Computed values

LAK on r2SCAN geometries gives an In atom (neighbours O at 2.04, 2.07, 2.13 and 2.14 Å; nearest metal Ga at 3.05 Å; 2.18 Å from the defect) at an O vacancy (charge +2; the missing O was bonded to 1 In, 1 Ga and 1 Zn; nearest metals Ga at 1.8 Å, Zn at 1.8 Å, In at 2.2 Å, Zn at 2.8 Å and Zn at 3.3 Å) in low-density amorphous InGaZnO4 (5.53 g/cm³) (remark: such values missed their lab check, which had only other elements; a learned potential made the glass) a ¹¹⁵In quadrupolar coupling constant C_Q of 327 MHz and a quadrupolar asymmetry parameter ηQ of 0.57.
HSE06 on r2SCAN geometries predicts that an In atom (bonded to 6 O; 3.83 Å from the defect) at an O vacancy holding two H (charge +2; as one H on metal and a hydroxyl; the missing O was bonded to 2 In, 1 Ga and 1 Zn; nearest metals Zn at 1.9 Å, In at 2.2 Å, Ga at 2.4 Å, In at 2.6 Å and Zn at 3.2 Å) in non-crystalline In–Ga–Zn oxide with [In]:[Ga]:[Zn] = 2:1:2 (remark: such values missed their lab check, which had only other elements; a learned potential made the glass) has a ¹¹⁵In quadrupolar coupling constant C_Q of 212 MHz.
LAK on r2SCAN geometries gives an In atom (bonded to 6 O at 2.05 to 2.45 Å) in non-crystalline In–Ga–Zn oxide with [In]:[Ga]:[Zn] = 2:1:1 (defect-free, quenched sample 3) (remark: such values missed their lab check, which had only other elements; a learned potential made the glass) a ¹¹⁵In quadrupolar coupling constant C_Q of 314 MHz.
LAK on r2SCAN geometries gives an In atom (with a share of the trapped electrons; neighbours O at 2.24, 2.24, 2.26, 2.32 and 2.41 Å; nearest metal In at 3.04 Å; 1.75 Å from the defect) at an O vacancy (charge 0; the missing O was bonded to 3 In; nearest metals In at 1.5 Å, In at 1.8 Å, In at 3.0 Å, In at 3.6 Å and In at 3.7 Å) in amorphous In2O3 (remark: such values missed their lab check, which had only other elements; a learned potential made the glass) a ¹¹⁵In quadrupolar coupling constant C_Q of 195 MHz and a quadrupolar asymmetry parameter ηQ of 0.72.